Computed values

PrFe4P12 (Im-3) / vdW-DF3-opt2 (remark: 4f moments left out) / net magnetic moment μ 0.0 Bohr magnetons per atom
Tl2CeP2S7 (P21/c) / rev-vdW-DF2 / net magnetic moment μ 0.1 Bohr magnetons per atom